Simulation summary

IrCa$_{2}$Li$_{3}$O$_{6}$ (C2/m, monoclinic) by HSE06 → calculated E$_{g}$ 1.75 eV
Tl2CeAcS4 (P2/m) by r2SCAN+rVV10 → average volume per atom 29.5 Å^3/atom
Mn$_{2}$CaSr$_{4}$O$_{6}$S$_{2}$ (P$\bar{4}$m2, tetragonal) by r2SCAN → B/G 2.56, compressional wave velocity 5.56 km s⁻¹, transverse sound velocity 2.81 km s⁻¹, Debye velocity 3.16 km s⁻¹, T$_{Debye}$ 367 K, κ$_{min}$ 0.95 W/m-K
Ag3AuSe2 (I4132) by r2SCAN → rate of change of the band gap with pressure 24.2 meV/GPa, calculated volume deformation potential of the band gap a$_{V}$ -1.38 eV, calculated volume deformation potential of the minimum direct band gap -1.38 eV, modulus of hydrostatic compression 56.8 GPa
LiMgMoF6 (P-31c) by r2SCAN+U → mean Li Bader volume 2.8 Å3, mean Mg Bader volume 4.6 Å3, mean Mo Bader volume 12.6 Å3, mean F Bader volume 13.4 Å3
Sn$_{2}$CaCs$_{3}$Br$_{9}$ (P$\bar{3}$m1, trigonal) by r2SCAN+rVV10 → calculated smallest valence-to-conduction band separation at the same k-point 2.28 eV, calculated band gap in the presence of spin-orbit coupling 2.13 eV
PdTi$_{3}$N (Pm$\bar{3}$m, cubic) by r2SCAN → 3d-projected electron count per Ti site in the occupied bands 2.7, DOS-weighted average of E − E$_{F}$ over occupied Ti 3d states -2.09 eV, 4d-projected electron count per Pd site in the occupied bands 9.2, DOS-weighted average of E − E$_{F}$ over occupied Pd 4d states -3.49 eV, 2p-projected electron count per N site in the occupied bands 4.2, DOS-weighted average of E − E$_{F}$ over occupied N 2p states -5.55 eV
NbTa$_{2}$O$_{7}$F (Cmmm, orthorhombic) by r2SCAN → B/G 2.01, compressional wave velocity 7.52 km s⁻¹, transverse sound velocity 4.12 km s⁻¹, Debye velocity 4.59 km s⁻¹, T$_{Debye}$ 596 K, κ$_{min}$ 1.7 W/m-K
C$_{13}$H$_{13}$ClN$_{4}$O (P$\bar{1}$, triclinic) by r2SCAN+rVV10 → average volume per atom 9.5 Å^3/atom
GaMn$_{4}$C$_{2}$P (P$\bar{6}$m2, hexagonal) by r2SCAN → maximum local spin magnetic moment μ$_{spin}$ within a sphere 2.28 μB, min E(other magnetic orders) − min E(altermagnetic orders) -4.7 meV per magnetic atom
UCrAlO$_{6}$ (P$\bar{3}$1c, trigonal) by r2SCAN+U shifted to the HSE06 gap → n$_{∞}$ 2.29, high-frequency relative permittivity 5.22, refractive index at 589 nm 2.41, birefringence in the long-wavelength limit 0.037, 589 nm birefringence 0.060, energy at which direct absorption first reaches 1 per micrometre 2.72 eV
Pr$_{4}$C$_{2}$Cl$_{5}$ (Immm, orthorhombic) by r2SCAN → elastic stiffness C44 9.6 GPa, elastic stiffness C55 21.7 GPa, elastic stiffness C66 31.4 GPa
AlGaFe$_{14}$ (Cmmm, orthorhombic) by r2SCAN → magnetic moment on the gallium atom -0.12 μB, magnetic moment on the aluminum atom -0.15 μB
GdFe2B2 (I4/mmm) by r2SCAN → elastic stiffness C11 222 GPa, elastic stiffness C12 173 GPa, elastic stiffness C13 78.8 GPa, elastic stiffness C33 184 GPa, elastic stiffness C44 103 GPa, elastic stiffness C66 157 GPa
GaRu$_{8}$Fe$_{4}$Si$_{3}$ (R$\bar{3}$m, rhombohedral) by r2SCAN → ρλ figure of merit along the worst transport axis 15.8 ×10⁻¹⁶ Ω m², transport spin polarization P$_{t}$ 67 %
InPdNiMg (F$\bar{4}$3m, cubic) by r2SCAN → color coordinate L* 78, CIELAB red-green coordinate a* -6, b* value 8, CIELAB chroma C* 10
RbUP$_{2}$O$_{8}$ (P$\bar{3}$m1, trigonal) by r2SCAN+U → VB1–VB2 splitting in the spin channel of the VBM 0.00 eV, energy spacing ΔE between the α- and β-spin valence-band tops 0.09 eV
Co$_{4}$Ca$_{3}$As$_{4}$ (I$\bar{4}$3m, cubic) by HSE06 → calculated E$_{g}$ 0.00 eV
GaZnTi$_{4}$N$_{2}$ (P$\bar{6}$m2, hexagonal) by r2SCAN → average interband ε₂ between 800 and 2500 nm 40
ZnBaSi (P6$_{3}$/mmc, hexagonal) by r2SCAN → 5p-projected electron count per Ba site in the occupied bands 6.0, DOS-weighted average of E − E$_{F}$ over occupied Ba 5p states -13.66 eV, 3d-projected electron count per Zn site in the occupied bands 10, DOS-weighted average of E − E$_{F}$ over occupied Zn 3d states -7.31 eV, 3p-projected electron count per Si site in the occupied bands 4.2, DOS-weighted average of E − E$_{F}$ over occupied Si 3p states -1.73 eV
Bi$_{4}$Ca$_{2}$Sr$_{3}$ (P2$_{1}$/c, monoclinic) by r2SCAN+rVV10 → m$_{e}$* 0.64 m_0
AlZnNi$_{3}$La (P2/m, monoclinic) by r2SCAN → hyperbolic bandwidth 0.00 eV, average interband ε₂ between 800 and 2500 nm 38
DyRh3Si2 (P6/mmm) by r2SCAN → V$_{zz}$ at the Rh nucleus 4.85 ×10²¹ V/m², Rh quadrupolar asymmetry parameter η$_{Q}$ 0.08, V$_{zz}$ at the Si nucleus -4.04 ×10²¹ V/m², Si quadrupolar asymmetry parameter η$_{Q}$ 0.00
Au$_{2}$CaCl$_{8}$ (C2/c, monoclinic) by r2SCAN+rVV10 → V$_{zz}$ at the Ca nucleus 0.81 ×10²¹ V/m², Ca quadrupolar asymmetry parameter η$_{Q}$ 0.02, magnitude of C$_{Q}$(Ca) 0.800 MHz, highest-frequency Ca NQR line 0.171 MHz